Computed values

formula & space group & case & functional & Seebeck coefficient at 600 K and an electron concentration of 10¹⁹ cm⁻³ (scattering rate proportional to the DOS) [μV K⁻¹] & p-type Seebeck coefficient S (10¹⁹ cm⁻³, 600 K, DOS-proportional scattering) [μV K⁻¹] \\
\hline
BeZnSi2P4 & I-4 & temperature: 600, bands: hse06, doping: 19 & Boltzmann transport with scattering in proportion to the density of states (r2SCAN's bands fitted to HSE06's, with spin-orbit coupling) & -328 & 379 \\
Cu$_2$ZnSiTe$_2$Se$_2$ & C2 & temperature: 600, bands: hse06, doping: 19 & Boltzmann transport with scattering in proportion to the density of states (r2SCAN's bands fitted to HSE06's, with spin-orbit coupling) & -140 & 271 \\
Cu$_2$TiSe$_3$ & C2/m & temperature: 600, bands: hse06, doping: 19 & Boltzmann transport with scattering in proportion to the density of states (r2SCAN's bands fitted to HSE06's, with spin-orbit coupling) & -410 & 302 \\
ottemannite Sn$_2$S$_3$ & - & temperature: 600, bands: hse06, doping: 19 & Boltzmann transport with scattering in proportion to the density of states (r2SCAN's bands fitted to HSE06's, with spin-orbit coupling) & -445 & 378 \\
Ba$_4$VN$_4$ & P$\bar{1}$ & temperature: 600, bands: hse06, doping: 19 & Boltzmann transport with scattering in proportion to the density of states (r2SCAN's bands fitted to HSE06's, with spin-orbit coupling) & -303 & 275 \\
kesterite Ag₂ZnGeS₄ & - & temperature: 600, bands: hse06, doping: 19 & Boltzmann transport with scattering in proportion to the density of states (r2SCAN's bands fitted to HSE06's, with spin-orbit coupling) & -143 & 418 \\
Lu$_3$Au$_3$Sb$_4$ & I$\bar{4}$3d & temperature: 600, bands: hse06, doping: 19 & Boltzmann transport with scattering in proportion to the density of states (r2SCAN's bands fitted to HSE06's, without spin-orbit coupling) & -302 & 481 \\
kesterite-type Cu$_2$ZnSiTe$_4$ & - & temperature: 600, bands: hse06, doping: 19 & Boltzmann transport with scattering in proportion to the density of states (r2SCAN's bands fitted to HSE06's, with spin-orbit coupling) & -245 & 273 \\
Cu$_2$ZrSe$_2$S & C2/m & temperature: 600, bands: hse06, doping: 19 & Boltzmann transport with scattering in proportion to the density of states (r2SCAN's bands fitted to HSE06's, with spin-orbit coupling) & -339 & 286 \\
rhombohedral SbSiTe₃ & #148 & temperature: 600, bands: hse06, doping: 19 & Boltzmann transport with scattering in proportion to the density of states (r2SCAN's bands fitted to HSE06's, with spin-orbit coupling) & -118 & 295 \\
BiInSe$_3$ & R3m & temperature: 600, bands: hse06, doping: 19 & Boltzmann transport with scattering in proportion to the density of states (r2SCAN's bands fitted to HSE06's, with spin-orbit coupling) & -169 & 236 \\